Computed values

We ran r2SCAN on Sc3CuAl3Si2 (space group P-62m) and found that its formation energy from the elements is -0.68 eV atom⁻¹.
When Al2 Po1 S4 (space group I4/m) is calculated with PBEsol, the formation energy from the elements is -0.78 eV atom⁻¹.
We ran r2SCAN on C40 TaSi2 (space group P6422) and found that its formation energy from the elements is -0.45 eV atom⁻¹. In the lab, it shows a formation enthalpy of -116 kJ/mol (298.15 K).
We ran PET-OMAD-S (machine-learned potential) on Ag1 Pt3 (space group Pmmm) and found that its formation energy from the elements is 0.05 eV atom⁻¹.
We ran SevenNet-0 (machine-learned potential) on F6 Sb1 Sc1 (space group C2/m) and found that its formation energy from the elements is -3.08 eV atom⁻¹.
When As1 K1 P2 Zn4 (space group P4/mmm) is calculated with r2SCAN, the formation energy from the elements is -0.38 eV atom⁻¹.
When Al6 Se5 Te1 (space group C2/m) is calculated with r2SCAN, the formation energy from the elements is -0.39 eV atom⁻¹.
When Al1 Ga3 P2 Sb2 (space group Cmm2) is calculated with SevenNet-0 (machine-learned potential), the formation energy from the elements is -0.26 eV atom⁻¹.
We ran LDA on Pt1 S4 Se2 Sn2 (space group P3m1) (remark: doubtful: it includes the strain energy of another functional's geometry) and found that its formation energy from the elements is -0.45 eV atom⁻¹.
When In5Sn (space group C2/m) is calculated with PBEsol, the formation energy from the elements is 0.00 eV atom⁻¹.
We ran PBEsol on In5 P1 Sb4 (space group I-4) and found that its formation energy from the elements is -0.09 eV atom⁻¹.
We ran LDA on Ag1 Al1 Ga1 K1 S4 (space group I-4) and found that its formation energy from the elements is -0.86 eV atom⁻¹.
We ran PET-MAD-S 1.6 (machine-learned potential) on AgY2ScC (space group P4/mmm) and found that its formation energy from the elements is -0.40 eV atom⁻¹.
When Pb3CdSn2Te6 (space group Amm2) is calculated with PET-OMAD-S (machine-learned potential), the formation energy from the elements is -0.32 eV atom⁻¹.
We ran LDA on Al1 Ca1 Rh1 (space group P-62m) and found that its formation energy from the elements is -0.65 eV atom⁻¹.
When alpha-nickel(II) sulfide is calculated with r2SCAN, the formation energy from the elements is -0.37 eV atom⁻¹. In experiments on it, the formation enthalpy is -92.8 kJ/mol (NiAs type, 298 K).
When La1 S2 Te2 Tl2 Y1 (space group P2/m) is calculated with r2SCAN+SOC, the formation energy from the elements is -1.41 eV atom⁻¹.
We ran LDA on In2GaPSb2 (space group P3m1) (remark: doubtful: it includes the strain energy of another functional's geometry) and found that its formation energy from the elements is -0.09 eV atom⁻¹.
We ran r2SCAN on Cl6 Cs1 In1 K1 Y1 (space group R3) and found that its formation energy from the elements is -2.18 eV atom⁻¹.
We ran r2SCAN on Ge1 Nb1 V4 (space group Cmmm) and found that its formation energy from the elements is -0.16 eV atom⁻¹.
When Li6NBr3 (space group P-3m1) is calculated with r2SCAN, the formation energy from the elements is -1.31 eV atom⁻¹.
When Ag8 In1 (space group I4/mmm) is calculated with LDA (remark: doubtful: it includes the strain energy of another functional's geometry), the formation energy from the elements is -0.01 eV atom⁻¹.
When As1 Bi1 Sr2 Zn1 (space group Cmc2_1) is calculated with N12, the formation energy from the elements is -0.65 eV atom⁻¹.
When Ba1 Ga1 Si1 Sr1 Zn2 (space group P3m1) is calculated with r2SCAN+SOC, the formation energy from the elements is -0.43 eV atom⁻¹.